cubic Nb6AuIn in Pm-3, #200; r2SCAN; mean atomic volume 18.2 Å³ per atom